Calculated properties

HSE06 run on 4H-SiC (P63mc), S on C's site next to interstitial C, on the hexagonal site of C, net spin 1 μB at charge +1 and 0 μB at charge 0, in a metastable form at charge 0 (remark: such values missed their lab check) finished: emission width at 0 K (electron capture at charge +1) = 0.31 eV, emission width at 0 K (hole capture at charge 0) = 0.38 eV
PBEsol ΔSCF on r2SCAN+rVV10 geometries run on monoclinic HfO₂(1̄11) hydroxylated to 2.3 bridged and 2.3 terminal OH groups/nm², surface O atom (bonded to 3 Hf, and to W of the adsorbate; 1.0 Å below the adsorbate-free surface's top heavy atom) beside the adsorbed product of the step O-H* + WCl5 → O-WCl4* + HCl, adsorbate coverage of 0.76 per nm² (remark: its lab check passed, but had no case like this; the product may have lower forms) finished: core-level O 1s binding energy (from the vacuum level of the adsorbate-free surface, calibrated to one measured line) = 535.86 eV, core-level O 1s binding-energy shift (relative to the substrate's own line) = 0.51 eV
rev-vdW-DF2 run on SiH₃I* on Si-terminated Mo₅Si₃(110) (remark: some starts fell apart, so it may be short-lived) finished: shortest bond from adsorbate Si to surface Mo = 2.53 Å, shortest bond from adsorbate H to surface Mo = 1.79 Å, longest Si-H bond length within the adsorbate = 1.72 Å, Si-I bond length within the adsorbate = 2.50 Å
PBEsol run on AlN (wurtzite), Ca content 8.33% and Hf content 8.33% of cation sites, (0001) epitaxial film, biaxial strain of +3%, alloy modelled by one Al₄₀Ca₄Hf₄N₄₈ SQS, spatially uniform P reversal passing through hexagonal BN-like layers (remark: not checked against measurements) finished: switching barrier = 143.4 meV per formula unit, energy of the reversed state relative to the start, with the dopants left in place = 9.4 meV per formula unit, spontaneous polarization (half the charge switched along c) = 103.4 μC/cm²
r2SCAN+rVV10 run on In_5 cluster on monolayer MoTe₂, most stable horizontal arrangement finished: shortest In-In distance within the cluster = 2.94 Å, shortest distance to a surface Te atom = 2.99 Å, net Bader charge on the cluster = 0.72 e, net Hirshfeld spin moment on the cluster = 0.0 μB, adhesion energy against the free cluster frozen in this shape (positive if bound) = 2.40 eV
rev-vdW-DF2//r2SCAN+rVV10 run on hydroxylated α-Al₂O₃(0001) with 15.3 bridging OH per nm², reaction O-WF5* + H2O → O-WF4(OH)* + HF (co-reactant's ligand exchange; following O-H* + WF6 → O-WF5* + HF; the grafted W is bonded to one O of the surface), lateral cell size 1.37 nm² (remark: not checked against measurements; other bonds change too) finished: reaction energy (from the separated reactants to the separated products) = -0.06 eV, reaction energy (from the separated reactants to the adsorbed products, before desorption) = -0.76 eV, desorption energy of the gaseous product = 0.70 eV
DD-r2SCAN run on β-Si3N4 (P63/m), C on Si's site next to C on Si's site, net spin 1 μB at charge +1 and 0 μB at charge 0, in a metastable form at charge +1 (remark: the pair isn't bound at some charges; from an extrapolated curve; such barriers missed their lab check, and real ones can be far lower) finished: classical capture barrier from the configuration-coordinate curves (hole capture at charge 0) = 0.06 eV
ωB97M-V//r2SCAN+rVV10 run on β-PbF₂(111) slab, reaction Pb* + 2 F* + HBr(g) → Pb vacancy + PbFBr(g) + HF(g) at a top Pb atom (originally bonded to 7 F), A = 1.35 nm² per surface cell (remark: r2SCAN+rVV10 missed its lab check on which materials etch; may include a rearrangement of the surface; the vacancy's form may be peculiar to r2SCAN+rVV10) finished: overall reaction energy per atom removed = 2.32 eV
HSE06 ΔSCF on r2SCAN geometries run on amorphous In-Ga-O with In:Ga = 1:5, Ga atom (neighbours O at 1.76, 1.83 and 1.92 Å; H at 1.67 Å; nearest metal Ga at 3.07 Å; 1.67 Å from the defect) at an O vacancy holding one H (charge +1; as H on metal; the missing O was bonded to 1 In and 2 Ga; nearest metals Ga at 1.6 Å, Ga at 2.0 Å, In at 2.5 Å, Ga at 3.3 Å and Ga at 3.6 Å) (remark: not checked against measurements; a learned potential made the glass; without the cell's charged background, about 0.2 eV higher per unit of positive charge) finished: core-level Ga 2p binding-energy shift (relative to its element's mean in the defect-free film) = -0.12 eV
RPBE ΔSCF on r2SCAN+rVV10 geometries run on bare Mo(110) slab, F atom (in C2H6FSi; bonded to Si, and to Mo of the surface) of reacted SiMe3F (split into C2H6FSi (on Mo) and CH3 (on Mo)), adsorbate coverage of 0.89 per nm² (remark: its lab check passed, but had no case like this; other products may be lower) finished: core-level F 1s binding energy (from the Fermi level, calibrated to one measured line) = 685.44 eV
r2SCAN+rVV10 run on β-ZrF₄(1̄11) slab, ligand transfer F* + HCOOH → HCOO* + HF, which hands HCOO to a top Zr atom (originally bonded to 6 F), A = 1.80 nm² per surface cell (remark: not checked against measurements) finished: adsorption energy before reaction (negative if bound) = -1.28 eV, reaction energy (from the separated reactants to the adsorbed products, before desorption) = 0.26 eV, reaction energy (from the separated reactants to the separated products, in the surface's lowest form found) = 0.06 eV
r2SCAN molecular dynamics run on rearranged form of fluorinated wurtzite ZnO(10-10), with F, recoil ejection of F from the surface, F recoil perpendicular to and away from the surface, outermost site, 2 F–Zn surface bonds, cell area 1.34 nm², 0 K (remark: not checked against measurements) finished: outward kinetic energy left to the F once it has escaped (estimated after a recoil of 6.042 eV) = 0.31 eV, outward kinetic energy left to the F once it has escaped (estimated after a recoil of 8.083 eV) = 2.33 eV